## reaction MoCp(CO)2(NO)* → MoCp(CO)(NO)* + CO* on Mo(110) precovered with 9.1 CO per nm², lateral cell area: 1.75 nm²
r²SCAN+rVV10//rev-vdW-DF2 results
remark: the same calculation in rev-vdW-DF2 missed its lab check on clean surfaces' barriers; the barrier may be too high, as the path starts above the reactants' lowest state
transition-state destabilization relative to the clean surface, both energies referenced to the gas (positive = less stable): 2.05 eV

## CH3CH2I(a) → CH2CH2I(a) + H(a) on Ru(0001) precovered with 1.3 hexafluoroacetylacetonato ligands/nm², 1.59 nm² cell, hfac: hexafluoroacetylacetonate
rev-vdW-DF2 results
remark: this method missed its lab check on clean surfaces' barriers; a reactant or product has no intact minimum; the clean surface's cell may differ in width; the clean surface's value is doubtful; further bonds break past the saddle
transition-state destabilization relative to the clean surface, both energies referenced to the gas (positive = less stable): -0.17 eV

## elementary step *CH3OH → *CH3O + *H on Rh(211) in the presence of 1.7 adsorbed MeCp per nm², lateral cell area: 1.78 nm²
RPBE//rev-vdW-DF2 results
remark: the layer has a lower arrangement that the search missed; the clean surface's cell may differ in width
transition-state destabilization relative to the clean surface, both energies referenced to the gas (positive = less stable): 0.09 eV

## the reaction H2* → 2 H* on Ir(211) precovered with 2.2 acac per nm², 1.82 nm² cell, acac: acetylacetonate
optB88-vdW//rev-vdW-DF2 results
remark: the same calculation in rev-vdW-DF2 missed its lab check on clean surfaces' barriers; the saddle is mainly another motion than the bond's breaking; the clean surface's value is doubtful; the clean surface's cell may differ in width
transition-state destabilization relative to the clean surface, both energies referenced to the gas (positive = less stable): 0.06 eV